First-principles data

Compound & Symmetry & Case & Method & Remark & Result \\
\hline
hydroxylated rutile SnO2(110), with 4.7 terminal OH and 4.7 bridging OH per nm² & - & O atom (in CH3O3S; bonded to S, and to Sn of the surface) of the adsorbed product of the step OH* + MeSO3H → O3SMe* + H2O, coverage 0.78 per nm² & HSE06 ΔSCF on r2SCAN+rVV10 geometries & its lab check passed, but had no case like this; the product may have lower forms & core-level O 1s binding energy (from the vacuum level of the adsorbate-free surface, calibrated to one measured line) 537.39 eV; core-level O 1s binding-energy shift (relative to the substrate's own line) 1.36 eV \\
reaction SiH3Cl* → SiH3* + Cl* on Si-terminated MnP-type RhSi(011) (axes b < a < c) precovered with 4.4 CH2CHCH2 per nm² & - & periodic surface cell of 1.58 square nanometres & rev-vdW-DF2 & this method missed its lab check on clean surfaces' barriers; an adsorbed state may be short-lived; the layer rearranges into a higher form than its reference, and a lower one may exist; the path may rise further; only an estimate, as no saddle converged & activation barrier from the adsorbed reactant 1.30 eV \\
monoclinic ZrO2 & P21/c & Cl on O's site next to interstitial F, in its lowest form at each charge & HSE06 & the supercell may bias an open shell's anisotropy; not checked against measurements & lowest principal value of the elastic dipole (positive if it expands the crystal) (charge -1, Fermi level at the valence band top) 9.2 eV; middle principal value of the elastic dipole (positive if it expands the crystal) (charge -1, Fermi level at the valence band top) 12.2 eV; highest principal value of the elastic dipole (positive if it expands the crystal) (charge -1, Fermi level at the valence band top) 18.3 eV \\
monoclinic HfO2 & P21/c & W on Hf's site next to interstitial H, charge -1, spin 1, about C1 symmetry, nucleus: O with 2 Hf at 2.02 to 2.10 Å, 1 W at 2.04 Å and 1 H at 2.13 Å, 2.04 Å from the atom with the most spin & HSE06 & - & principal ¹⁷O hyperfine value (smallest in size) -2.55 MHz; principal ¹⁷O hyperfine value (middle in size) 2.93 MHz; principal ¹⁷O hyperfine value (largest in size) 6.74 MHz; core-polarization part of the isotropic ¹⁷O hyperfine coupling 1.22 MHz \\
α-cristobalite SiO2(101) with 4.9 single silanols per nm² & - & reaction O-AlMe2* + glycol → O-AlMe(OCH2CH2OH)* + CH4 (co-reactant's ligand exchange; following O-H* + AlMe3 → O-AlMe2* + CH4; the grafted Al is bonded to one O and one OH of the surface), 1.63 nm² cell & r2SCAN+rVV10 & not checked against measurements; includes a rearrangement of the surface & adsorption energy before reaction (negative if bound) -1.30 eV \\
zinc-blende AlAs & F-43m & C on As's site next to O on As's site, charge 0, atom: O with 3 Al at 1.92 to 1.93 Å, part of the defect & HSE06 ΔSCF on r2SCAN geometries & such values missed their lab check; one k-point can split like atoms by about 0.3 eV & core-level O 1s binding-energy shift (relative to O on As's site at charge +1) -0.28 eV \\
AbC BcA-stacked parallel MgCl2-on-ZrS2 heterobilayer & - & site letters run upward, cations lowercase and anions uppercase, layers constrained to equal in-plane lattice constants & HSE06-D3(BJ) on r2SCAN+rVV10 geometries & not checked against measurements & electrostatic potential step (vacuum above minus below) 40.1 mV \\
tetragonal ordered Mg0.5Zn0.5Se & #115 & Na on the Mg site, chemically ordered alloy, growth conditions giving the lowest formation energy, Δμ(Na) = -1.92 eV, Δμ(Mg) = -2.87 eV with respect to elemental Na and Mg & r2SCAN+rVV10 with HSE06 band edges + a polaron self-interaction correction & not checked against measurements & formation energy with Fermi level at valence band top (charge 0) 1.31 eV \\
one extra Ni atom in carbon-doped silicon oxide (SiCOH) with a 1:3 methyl-to-Si ratio & - & net charge 0, mean of per-cell minimum-energy sites & r²SCAN & this method missed its lab check; the glass is a bond-switching model & distance from Ni to its nearest atom 1.79 Å \\
tetragonal HfSiO4 & #141 & La on the Hf site, charge +1, spin 1, about C1 symmetry, nucleus: O with 1 Si at 1.60 Å, 1 Hf at 2.12 Å and 1 La at 2.44 Å, 2.42 Å from the atom with the most spin & HSE06 & the defect's images may have set the spin's place & principal ¹⁷O hyperfine value (smallest in size) 4.99 MHz; principal ¹⁷O hyperfine value (middle in size) 5.10 MHz; principal ¹⁷O hyperfine value (largest in size) -17.6 MHz; core-polarization part of the isotropic ¹⁷O hyperfine coupling 6.34 MHz \\
cleavage of the Si–Si bond in the Si cluster model Si(OH)3-SiF3 by aqueous OH⁻ & - & 3 added explicit waters, c(etchant) = 1 mol/L, along the associative path & LC-ωPBE-D3(BJ)/SMD//B3LYP-D4 & this method missed its lab check & Gibbs energy of the reactant complex relative to the separated reactants (25 °C) -27.7 kJ/mol; Gibbs energy of the first transition state relative to the separated reactants (Si-O forms and 2 H transfers, 25 °C) 27.7 kJ/mol; Gibbs energy of the first intermediate relative to the separated reactants (adduct, 25 °C) -25.5 kJ/mol; Gibbs energy of the second transition state relative to the separated reactants (Si-Si breaks, 25 °C) -2.0 kJ/mol; Gibbs energy of the second intermediate relative to the separated reactants (with the bond broken and a new group on the center, 25 °C) -47.7 kJ/mol; Gibbs energy of the third intermediate relative to the separated reactants (with the bond broken and a new group on the center, 25 °C) 14.4 kJ/mol \\
an extra Zr atom in amorphous NbN & - & relaxed from the largest voids, mean over sites & PBEsol on r2SCAN geometries & the same calculation in r2SCAN missed its lab check; a learned potential made the glass; an estimate, as the glass settled further at some sites; other atoms move most in some hops; single hops understate the barrier to diffusion & solution energy at the easiest hop's saddle (against bulk Zr) 0.71 eV \\
reaction SiH3Cl* → SiH3* + Cl* on Ru/Si-terminated CsCl-type RuSi(110) precovered with 13.4 O per nm² & - & periodic surface cell of 0.97 square nanometres & harmonic transition-state theory on RPBE//rev-vdW-DF2 & the surface itself rearranges; the layer rearranges into a lower form than its reference; it may split as it lands; the layer has a lower arrangement that the search missed; the barrier may be too high, as the path starts above the reactants' lowest state; counts from the reactant's rearranged layer; the top may be too high, as its layer is in a higher form than the reactant's; may include a further rebuilding of the surface; the reactant is unbound in this method, so this means little & log10 of the forward rate constant in s⁻¹ (200 °C) -21.3; log10 of the forward rate constant in s⁻¹ (300 °C) -15.6; log10 of the forward rate constant in s⁻¹ (400 °C) -11.6 \\
clean Ir(111) & - & ordered monolayer of the phosphonic acid C6H2F5O3P (R-PO(OH)2 → RPO3H* + ½ H2, R = pentafluorophenyl), areal density 2.62 nm⁻², 1-molecule supercell & optB88-vdW on rev-vdW-DF2 geometries & not checked against measurements; noisy by about 0.05 eV & work function of the uncoated surface 5.77 eV \\
Ba-Ta co-doped m-Hf0.5Zr0.5O2 (P21/c), 3.12 cat% Ba and 6.25 cat% Ta & - & relaxed lattice parameters and positions (zero stress), one Zr15Hf14Ta2BaO64 SQS, no configurational averaging & r2SCAN+rVV10 & - & mean static permittivity (at fixed strain) 19.8; lowest principal static permittivity (at fixed strain) 15.8; middle principal static permittivity (at fixed strain) 21.0; highest principal static permittivity (at fixed strain) 22.5 \\
tetragonal GeO2 & - & Al on the Ge site next to Al on the Ge site, ground-state structure at each charge state q & DD-r2SCAN & the supercell may bias an open shell's anisotropy; not checked against measurements & lowest principal value of the elastic dipole (positive if it expands the crystal) (charge -1, Fermi level at the valence band top) -3.8 eV; middle principal value of the elastic dipole (positive if it expands the crystal) (charge -1, Fermi level at the valence band top) 0.1 eV; highest principal value of the elastic dipole (positive if it expands the crystal) (charge -1, Fermi level at the valence band top) 5.4 eV \\
In-Ga-Zn oxide (amorphous, 2:1:3 metal atomic ratio) & - & O atom (bonded to 2 In and 2 Zn; 3.35 Å from the defect) at an O vacancy (charge +2; the missing O was bonded to 3 In and 1 Zn; nearest metals In at 2.3 Å, In at 2.3 Å, In at 2.4 Å, Zn at 2.8 Å and Zn at 3.3 Å) & LAK on r2SCAN geometries & such values missed their lab check; a learned potential made the glass & quadrupole coupling C_Q of ¹⁷O 2.78 MHz \\
In2O3 in the amorphous phase & - & O atom (bonded to 4 In; 3.19 Å from the defect) at an O vacancy holding one H (charge +1; as H on metal; the missing O was bonded to 4 In; nearest metals In at 2.3 Å, In at 2.4 Å, In at 2.5 Å, In at 2.5 Å and In at 3.0 Å) & HSE06 on r2SCAN geometries & such values missed their lab check; a learned potential made the glass & quadrupole coupling C_Q of ¹⁷O -1.56 MHz \\
SiH2Cl2(ads) → SiHCl2(ads) + H(ads) on CoSi2(111) (Si termination, Co precoverage 5.4 nm⁻²) & - & periodic surface cell of 1.12 square nanometres & harmonic transition-state theory on RPBE//rev-vdW-DF2 & an adsorbed state may be short-lived; it may split as it lands & log10 of the forward rate constant in s⁻¹ (200 °C) 12.8; log10 of the forward rate constant in s⁻¹ (300 °C) 12.8; log10 of the forward rate constant in s⁻¹ (400 °C) 12.8 \\
lone Au atom adsorbed on Cu(100) with both in-plane lattice constants expanded by 1.5% & - & - & transition-state theory on RPBE with r2SCAN+rVV10's prefactor & not checked against measurements & rate per path of hopping in the easiest direction (25 °C) 9800 s⁻¹; rate per path of hopping in the easiest direction (100 °C) 460000 s⁻¹; rate per path of hopping in the easiest direction (250 °C) 3.7e+07 s⁻¹; rate per path of hopping in the easiest direction (400 °C) 4.3e+08 s⁻¹ \\
AlH(CH3)2* dissociation to Al(CH3)2* and H* on the Al/Ir-terminated IrAl(110) surface at a preadsorbed CH2CHCH2 coverage of 2.9 nm⁻² & - & periodic surface cell of 1.02 square nanometres & harmonic transition-state theory on optB88-vdW//rev-vdW-DF2 & the same calculation in rev-vdW-DF2 missed its lab check on clean surfaces' barriers; an earlier saddle may be higher & log10 of the forward rate constant in s⁻¹ (200 °C) 0.9; log10 of the forward rate constant in s⁻¹ (300 °C) 3.1; log10 of the forward rate constant in s⁻¹ (400 °C) 4.6; log10 of the backward rate constant in s⁻¹ (300 °C, per site at unit coverages) 2.2; log10 of the reaction probability per collision from the gas (300 °C, if the layer doesn't block it) 0.0 \\
alpha-Ga2O3 & #167 & W on the Ga site, charge state +3, free-carrier scattering neglected, directionally averaged & r2SCAN + T-matrix and Boltzmann transport & this method missed its lab check on dopants that give free carriers; the defect's scattering is probably a little low & threshold defect concentration (lowering the lattice thermal conductivity at 300 K by 10%) 2.7e+19 cm⁻³; threshold defect concentration (lowering the lattice thermal conductivity at 300 K by 50%) 4.9e+20 cm⁻³ \\
single In atom adsorbed at an A-type, square-microfaceted step of Ni(111) & - & - & r2SCAN+rVV10 & this method missed its lab check on metal adatoms & adsorption energy at the step's foot, from the free atom (negative if bound) -4.029 eV \\
TiCl4 adsorbed on Al-terminated Al3Ti(110) precovered with 7.1 CH3 per nm² & - & 1.4 nm² cell & optB88-vdW//rev-vdW-DF2 & the same calculation in rev-vdW-DF2 missed its lab check on clean surfaces; the layer has a lower arrangement that the search missed; the layer is metastable; it binds differently on the clean surface & change in adsorption energy from the clean surface (positive if weaker) 1.89 eV \\